BiCdClO₂, 2D slab by PBE0@PBE → ionization potential 8.10 eV
Al2TaNbO8 (Cm) by LDA (remark: doubtful) → hole mass (harmonic mean over directions) 1.308 m_e
monoclinic zirconium(IV) oxide, (001) face, 10.6-Å-thick slab by PBE (remark: doubtful: a label or description may not fit the structure that was computed) → ionization potential 7.12 eV
hcp hafnium metal (P6₃/mmc, #194), (10-10) face, 13.7-Å-thick slab by r2SCAN → density of states within about 0.2 eV of the Fermi level 1.105 states/eV per atom
tetragonal C₂FTi₃ (P-4m2, #115), N replacing C (N_{C}), 25% N doping by PBEsol → lattice constant a 2.889 Å, lattice constant c 7.944 Å, mean distance from the doped site to its 6 nearest neighbours 2.156 Å, change in volume per atom -1.652 %
hafnium(IV) oxide (HfO₂), slab model of the (100) surface, thickness ≈ 12 Å by WC → ionization potential 7.78 eV
Ge2Si5 (Cm), neutral Ge vacancy (site 4 of 4), 42-atom cell, Si-rich by PBEsol → formation energy 3.19 eV
hexagonal dimolybdenum nitride (Mo₂N) (P6₃/mmc, #194), (10-10) face, 5.0-Å-thick slab by PBE → density of states within about 0.2 eV of the Fermi level 0.649 states/eV per atom